DFT results

| compound | space group | system | method | calculated lowest direct bandgap [eV] | measured |
|---|---|---|---|---|---|
| AlScLa$_2$O$_6$ | No. 148 | - | PBE0 | 6.931 | - |
| Mg2CdHg3O6 | R3 | +2% biaxial strain in the (0001) plane, other dimensions held | HSE06+D3(BJ) | 0.675 | - |
| InCdYO$_4$ | No. 160 | pressurized to 7.5 GPa | r2SCAN+rVV10 | 1.616 | - |
| AgBr (silver bromide) | No. 225 | using the AgCl cell parameters | WC | 2.677 | unstrained AgBr (phase not stated): smallest direct gap = 4.44 eV (4.2 K, exciton peak plus binding energy, optical absorption) |